DFT results

At the r2SCAN with HSE06 band edges level, a missing Si atom in gamma-Si3N4 (site 16d at 0.5 0.5 0.5, in the growth that favours it most) shows a formation energy with Fermi level at valence band top (charge -3) of 14.88 eV and a formation energy with Fermi level at valence band top (charge -4) of 17.82 eV.
According to r2SCAN with HSE06 band edges, H in an interstitial position in 1:2 ordered perovskite Ta2MgBa3O9 (in the growth that favours it most) has a formation energy with Fermi level at valence band top (charge +1) of -1.59 eV and a formation energy with Fermi level at valence band top (charge -1) of 6.77 eV.
According to r2SCAN with HSE06 band edges, Zn-site Al in monoclinic Zn2TeS [Cm, monoclinic] (site 2a at 0 0 0, in the growth that favours it most) has a formation energy with Fermi level in mid gap of 0.30 eV.
According to r2SCAN+rVV10 with HSE06 band edges, a missing Br atom in tetragonal Sn2RbBr5 [I4/mcm, tetragonal] (site 16l at 0.16 0.66 0.36) has a zero phonon line (hole capture at charge 0) of 2.40 eV, a relaxation energy (hole capture at charge 0) of 2.08 eV, a mean phonon energy (hole capture at charge 0) of 7 meV, a lower bound on the Huang Rhys factor (hole capture at charge 0) of 308.3 and a classical barrier to nonradiative capture (hole capture at charge 0) of 0.01 eV.
According to HSE, O-site F next to Si-site P in sinoite (Si2N2O) (remark: some electrons of F_O–P_Si(-4) may be the host's own; F_O–P_Si(-4) may not be converged; shallow levels aren't counted) has a lowest stable charge of -4 e.
At the r²SCAN level, the (100) surface of ZrRhGe [Pnma] (ending in Zr over Rh) shows a work function of 2.79 eV.
At the HSE level, La on Ca's site in Ba2CaPd3O6 [Fmmm] shows a transition level above valence band (+1/0) of 1.88 eV and a transition level below conduction band (+1/0) of 1.18 eV.
At the r2SCAN+rVV10 with HSE06 band edges level, H in an interstitial position in orthorhombic ZnErCsSe3 [Cmcm, orthorhombic] (in the growth that favours it most) shows a formation energy with Fermi level in mid gap of 2.10 eV.